Computed values

* YSc2AlN4 (No. 47): HSEsol calculated direct band gap 1.260 eV
* MnFe2Ni3 (No. 123): GGA-PBEsol net magnetic moment μ 1.82 μ_B/atom
* TiRu2P2 (No. 139): GGA-PBEsol bulk modulus 227 GPa
* MgAg2TiS4 (No. 82): GGA-PBEsol cell volume per atom 21.9 Å³/atom
* CsCa2TaO5 (Immm): GGA-PBEsol formation enthalpy -2.83 eV atom⁻¹
* Zr3NiO (No. 63), biaxially strained by -0.75% in the (010) plane: r²SCAN+rVV10 cell volume per atom 15.8 Å³/atom
* ScZrN (P-6m2): PET-MAD-S 1.6 (machine-learned potential) cell volume per atom 15.8 Å³/atom
* In3GaPSb3 (R3m), at 1 GPa: HSE06 D(E) averaged from about 0.2 eV below to about 0.2 eV above EF 0.021 states/eV per atom